DFT results

crystal	symmetry	system	method	remark	result
rock salt TiN	No. 225	biaxial ε∥ = +2.4%, (111) plane	DFT-PBEsol	-	mean density of states in a window of roughly ±0.2 eV centred on EF 0.423 states/eV per atom; Fermi-surface average of vF 6.947 10⁵ m/s; strain-induced change in total energy 18.28 meV per atom; half-trace of the in-plane stress tensor (compression negative) 12.94 GPa
In4N2PSb	Cm	-1% biaxial strain in the (001) plane	DFT-PBEsol	-	mean density of states in a window of roughly ±0.2 eV centred on EF 0.185 states/eV per atom; strain-induced change in total energy 1.036 meV per atom; half-trace of the in-plane stress tensor (compression negative) -0.790 GPa
VHfO4	No. 166	-	DFT-PBEsol	-	mean density of states in a window of roughly ±0.2 eV centred on EF 0.493 states/eV per atom; electron spin polarization in an energy window around EF 100 %; largest local magnetic moment (spin contribution) 1.058 μ_B
Ge2SbGaTe5	No. 156	biaxial ε∥ = -1.5%, (0001) plane	vdW-DF-cx	-	mean density of states in a window of roughly ±0.2 eV centred on EF 0.334 states/eV per atom
HfZrN2	P-6m2	+1.6% biaxial strain in the (0001) plane	TPSS	-	mean density of states in a window of roughly ±0.2 eV centred on EF 0.242 states/eV per atom
MoWSi4	No. 12	-	WC	doubtful: the average over energy may be far from the value at the Fermi level itself, and can even change the other way	mean density of states in a window of roughly ±0.2 eV centred on EF 0.086 states/eV per atom
GaLi4H4	No. 87	-	DFT-PBEsol	-	mean density of states in a window of roughly ±0.2 eV centred on EF 0.095 states/eV per atom
HfNbO4	R-3m	-	DFT-PBEsol	-	mean density of states in a window of roughly ±0.2 eV centred on EF 0.985 states/eV per atom